First-principles data

PBE+U gives ordered Hf0.5Ti0.5O2 (I4_1/a, no. 88) (remark: doubtful: the cell and its end members may not have kept one structure) an energy of mixing from HfO2 and TiO2 in the P42/nmc structure of -58.64 meV/atom.
SevenNet-l3i5 (machine-learned potential) gives HfTi3O8 (I-42m) (remark: doubtful: the cell and its end members may not have kept one structure) an energy of mixing from HfO2 and TiO2 in the P42/nmc structure of -10.10 meV/atom.
PBEsol gives Hf3TiO8 (I-42m) an energy of mixing from HfO2 and TiO2 in the P42/nmc structure of -25.27 meV/atom.